Cu10Zn8InSn in I4/mmm; HSE06 (remark: doubtful: the cell and its end members may not have kept one structure); excess enthalpy over a mechanical mixture of P4/mmm Cu5Zn4In and P4/mmm Cu5Zn4Sn -1.874 meV/atom